DFT results

ordered GaSb$_{0.5}$As$_{0.5}$ (Cm) by HSE06 => ΔE$_f$ -0.2 eV atom⁻¹
Sc$_6$TeO$_{12}$ (R$\bar{3}$) by HSE06 => ΔE$_f$ -3.2 eV atom⁻¹